DFT results

α-oxygen (O), at 6 GPa
functional: rev-vdW-DF2
average volume per atom: 12.2 Å^3/atom

Sr2AlAsO6 (Fm-3m)
functional: GGA-PBEsol
theoretical energy gap: 1.48 eV